When a 4-atom Mn cluster on monolayer MoSe2 (lowest form found, unreacted with the surface) is calculated with r2SCAN+rVV10 (remark: this method missed its lab check), the binding energy per atom against isolated adatoms (positive if bound) is 0.72 eV and the binding energy per atom against free atoms (positive if bound) is 1.60 eV.
When a 4-atom Fe cluster on bare GaAs(110) (lowest form found, unreacted with the surface) is calculated with r2SCAN+rVV10 (remark: this method missed its lab check; an atom lies within the surface; rests on an intact structure that is metastable against reacting with the surface), the binding energy per atom against isolated adatoms (positive if bound) is 0.61 eV, the energy to detach one atom as an isolated adatom is 1.22 eV, the energy per atom relative to the bulk metal is 1.48 eV, the binding energy per atom against free atoms (positive if bound) is 3.41 eV and the energy to split into adsorbed clusters of 2 and 2 atoms is 1.64 eV.
When a 5-atom Re cluster on monolayer MoTe2 (lowest form found, unreacted with the surface) is calculated with PBEsol (remark: the same calculation in r2SCAN+rVV10 missed its lab check; an atom lies within the surface; includes the cost of raising sunken adatoms to the surface; rests on an intact structure that is metastable against reacting with the surface), the binding energy per atom against isolated adatoms (positive if bound) is 0.02 eV and the energy to detach one atom as an isolated adatom is 1.14 eV.
We ran RPBE on a cluster of 6 Mn atoms on the bare TaC(100) surface (most stable configuration found, no reaction with the surface) (remark: the same calculation in r2SCAN+rVV10 missed its lab check) and found that its binding energy per atom against isolated adatoms (positive if bound) is 0.83 eV, its energy to detach one atom as an isolated adatom is 0.78 eV, its binding energy per atom against free atoms (positive if bound) is 2.52 eV, its energy to split into adsorbed clusters of 4 and 2 atoms is 0.94 eV and its energy to split into adsorbed clusters of 3 and 3 atoms is 1.55 eV.
When Sb_n (n = 2) on O-precovered Ru(0001) (¼ ML O in hcp hollows, 2×2 periodicity) (most stable configuration found, no reaction with the surface) is calculated with RPBE (remark: the same calculation in r2SCAN+rVV10 missed its lab check; rests on an intact structure that is metastable against reacting with the surface), the binding energy per atom against isolated adatoms (positive if bound) is -0.17 eV, the energy to detach one atom as an isolated adatom is -0.33 eV and the binding energy per atom against free atoms (positive if bound) is 3.16 eV.
We ran rev-vdW-DF2 on a 2-atom Nb cluster on Si(100)-(2×1), with one H on each dimer atom (lowest form found, including any reaction with the surface) (remark: the same calculation in r2SCAN+rVV10 missed its lab check; an atom lies within the surface; the lowest form lies wholly beneath the top layer; it reacts with the surface, and a lower structure may well be missing) and found that its binding energy per atom against isolated adatoms (positive if bound) is 0.59 eV and its energy per atom relative to the bulk metal is 2.14 eV.
When a supported 4-atom Zn cluster on hydroxylated m-HfO2(-111) bearing 2.3 terminal and 2.3 bridging OH groups per square nanometre (most stable configuration found, no reaction with the surface) is calculated with rev-vdW-DF2 (remark: the same calculation in r2SCAN+rVV10 missed its lab check), the binding energy per atom against isolated adatoms (positive if bound) is 0.07 eV, the energy to detach one atom as an isolated adatom is 0.28 eV, the energy per atom relative to the bulk metal is 0.75 eV, the binding energy per atom against free atoms (positive if bound) is 0.36 eV and the energy to split into adsorbed clusters of 2 and 2 atoms is 0.28 eV.
When cluster of 4 Mn atoms on Ag(111) (most stable configuration found, no reaction with the surface) is calculated with r2SCAN+rVV10 (remark: this method missed its lab check), the binding energy per atom against isolated adatoms (positive if bound) is 0.41 eV, the energy to detach one atom as an isolated adatom is 0.61 eV, the binding energy per atom against free atoms (positive if bound) is 2.42 eV and the energy to split into adsorbed clusters of 2 and 2 atoms is 1.11 eV.
When Zn_2 cluster adsorbed on bare tetragonal W2N(001) adopting the β-Mo2N structure (most stable configuration found, no reaction with the surface) is calculated with PBEsol (remark: the same calculation in r2SCAN+rVV10 missed its lab check; the surface is metastable, as it has a lower form), the binding energy per atom against isolated adatoms (positive if bound) is -0.29 eV, the energy to detach one atom as an isolated adatom is -0.59 eV, the energy per atom relative to the bulk metal is -0.14 eV and the binding energy per atom against free atoms (positive if bound) is 1.72 eV.
When a cluster of 6 Mg atoms on the bare TiN(100) surface (most stable configuration found, no reaction with the surface) is calculated with r2SCAN+rVV10 (remark: this method missed its lab check; a larger cell may hold a lower, longer shape), the binding energy per atom against isolated adatoms (positive if bound) is 0.65 eV, the energy to detach one atom as an isolated adatom is 0.76 eV, the energy per atom relative to the bulk metal is 0.34 eV, the binding energy per atom against free atoms (positive if bound) is 1.48 eV, the energy to split into adsorbed clusters of 4 and 2 atoms is 0.80 eV and the energy to split into adsorbed clusters of 3 and 3 atoms is 1.14 eV.
We ran rev-vdW-DF2 on Pd3 cluster on defective freestanding 1L-MoS2, with 1 of every 16 top-face S atoms missing (most stable configuration found, no reaction with the surface) (remark: the same calculation in r2SCAN+rVV10 missed its lab check; each separated part has a vacancy of its own; the flat form isn't level) and found that its binding energy per atom against isolated adatoms (positive if bound) is -1.11 eV and its energy to detach one atom as an isolated adatom is -1.56 eV.
We ran rev-vdW-DF2 on an Fe cluster (n = 5) deposited on α-cristobalite SiO2(101) with 4.9 Q³ (single) silanols per nm² (most stable configuration found, no reaction with the surface) (remark: the same calculation in r2SCAN+rVV10 missed its lab check; may include a change of the surface itself; rests on an intact structure that is metastable against reacting with the surface; a cluster changed between flat and heaped in this method; the flat form may be barely stable, or a saddle; the flat form isn't level) and found that its binding energy per atom against isolated adatoms (positive if bound) is 2.01 eV, its energy to detach one atom as an isolated adatom is 2.80 eV, its energy per atom relative to the bulk metal is 2.37 eV, its binding energy per atom against free atoms (positive if bound) is 2.67 eV and its energy to split into adsorbed clusters of 3 and 2 atoms is 3.57 eV.
When a supported Re cluster (6 atoms) on clean TiO2(110) in the rutile structure (most stable configuration found, no reaction with the surface) is calculated with HSE06+D3(BJ)//r2SCAN+rVV10 (remark: the same calculation in r2SCAN+rVV10 missed its lab check; rests on an intact structure that is metastable against reacting with the surface; the program warned about an electronic state; depends on the slab's thickness), the binding energy per atom against isolated adatoms (positive if bound) is 2.85 eV and the energy to split into adsorbed clusters of 4 and 2 atoms is 2.98 eV.
When an adsorbed Pd6 cluster on the basal plane of monolayer 1T-PtSe2 (most stable configuration found, no reaction with the surface) is calculated with rev-vdW-DF2 (remark: the same calculation in r2SCAN+rVV10 missed its lab check; rests on an intact structure that is metastable against reacting with the surface), the binding energy per atom against isolated adatoms (positive if bound) is 0.35 eV, the energy to detach one atom as an isolated adatom is 0.56 eV, the energy per atom relative to the bulk metal is 1.22 eV, the binding energy per atom against free atoms (positive if bound) is 2.81 eV, the energy to split into adsorbed clusters of 4 and 2 atoms is 0.82 eV and the energy to split into adsorbed clusters of 3 and 3 atoms is 0.81 eV.
When cluster of 2 Mn atoms on Rh(111) (most stable configuration found, no reaction with the surface) is calculated with RPBE (remark: the same calculation in r2SCAN+rVV10 missed its lab check), the binding energy per atom against isolated adatoms (positive if bound) is 0.06 eV, the energy to detach one atom as an isolated adatom is 0.12 eV and the binding energy per atom against free atoms (positive if bound) is 3.12 eV.
When cluster of 6 Fe atoms on Ti(0001) (most stable configuration found, no reaction with the surface) is calculated with PBEsol (remark: the same calculation in r2SCAN+rVV10 missed its lab check; includes a change of the slab's own moment; a larger cell may hold a lower, longer shape; the program warned about an electronic state; the slab's magnetism may be an artefact; its magnetic state differs between methods), the binding energy per atom against isolated adatoms (positive if bound) is 0.09 eV, the energy to detach one atom as an isolated adatom is 0.15 eV, the energy per atom relative to the bulk metal is 0.31 eV, the binding energy per atom against free atoms (positive if bound) is 5.35 eV and the energy to split into adsorbed clusters of 4 and 2 atoms is 0.44 eV.